DFT results

At the r2SCAN+D4 level, TmBiTe3 (R3m, No. 160) shows a modulus of elasticity in shear of 19 GPa and a Young's modulus of 45 GPa. At the r2SCAN level, Zr3SnN (Cmcm) shows a modulus of elasticity in shear of 70 GPa and a Young's modulus of 180 GPa. At the r2SCAN level, Ti3CSb (Cmcm, No. 63) shows a modulus of elasticity in shear of 74 GPa and a Young's modulus of 190 GPa. At the r2SCAN level, YNi4B (P6/mmm, No. 191) shows a modulus of elasticity in shear of 83 GPa and a Young's modulus of 216 GPa. At the r2SCAN level, VSe (vanadium(II) selenide) (P6_3/mmc, No. 194) shows a modulus of elasticity in shear of 52 GPa and a Young's modulus of 128 GPa. According to r2SCAN, LiTiIrAl (F-43m, No. 216) has a modulus of elasticity in shear of 73 GPa and a Young's modulus of 189 GPa. According to r2SCAN+rVV10, LiPtIn4 (I4/mcm, No. 140) has a modulus of elasticity in shear of 19 GPa and a Young's modulus of 52 GPa. According to r2SCAN, Sr2Pd2Bi (Immm, No. 71) has a modulus of elasticity in shear of 21 GPa and a Young's modulus of 55 GPa. According to r2SCAN, ErFeIr (Imma) has a modulus of elasticity in shear of 67 GPa and a Young's modulus of 177 GPa. According to r2SCAN, TaMoTe4 (Pmn2_1, No. 31) has a modulus of elasticity in shear of 18 GPa and a Young's modulus of 47 GPa. At the r2SCAN level, Mo2Ni6P3 (Pmmn) shows a modulus of elasticity in shear of 83 GPa and a Young's modulus of 222 GPa. According to r2SCAN, LuNi (Pnma, No. 62) has a modulus of elasticity in shear of 31 GPa and a Young's modulus of 85 GPa.